Simulation summary

1. HfZrTi4N6 (space group C2/m): DFT-PBEsol formation enthalpy -1.88 eV atom⁻¹
2. Rb2VW5O18 (space group Cmmm): PBE+U formation enthalpy -2.29 eV atom⁻¹